Calculated properties

| formula | space group | system | functional | result | experimental value |
|---|---|---|---|---|---|
| Nb2Cr4C3 | P4/mmm | - | DFT-r2SCAN | mass density 6.61 g/cm^3; formation energy with respect to competing phases 75 meV atom⁻¹; cohesive energy E$_{c}$ 5.73 eV/atom; DOS at the Fermi level 0.31 per eV per atom | - |
| Li$_{12}$AgTi$_{5}$Si$_{6}$O$_{29}$ | #8 | - | DFT-r2SCAN | cell volume per atom 10.4 Å³ per atom | - |
| CeAlBO5 | P21/c | - | DFT-r2SCAN | mass density 4.73 g/cm^3; cohesive energy E$_{c}$ 6.68 eV/atom | - |
| FePt | #74 | - | DFT-r2SCAN | mass density 14.98 g/cm^3; formation energy with respect to competing phases 14 meV atom⁻¹; cohesive energy E$_{c}$ 5.50 eV/atom; DOS at the Fermi level 0.53 per eV per atom | FePt (tetraferroplatinum, tetragonal, P4/mmm): density = 15.16 g/cm³ |
| tetragonal LiBO$_{2}$ | - | - | diffusion Monte Carlo on cohesion (with LDA's fixed nodes) | diffusion Monte Carlo cohesive energy 5.93 eV/atom | - |
| Co$_{2}$Pd$_{3}$ | #139 | double counting: fixed, kelvin: 600 | PBEsol+DMFT at 600 K with a fixed double counting, paramagnetic | DMFT spectral gap in the paramagnetic state 0.0 eV; largest long-lived local moment along one axis in paramagnetic DMFT 1.90 μB; largest equal-time local moment along one axis in DMFT 1.99 μB | - |
| V$_{2}$MoO$_{6}$ | #14 | - | r2SCAN+U | formation energy from the elements -2.32 eV/atom | - |
| Y$_{3}$Mg$_{2}$NbN$_{6}$ | #12 | - | DFT-r2SCAN | mass density 5.42 g/cm^3; formation energy with respect to competing phases 107 meV atom⁻¹; cohesive energy E$_{c}$ 5.74 eV/atom | - |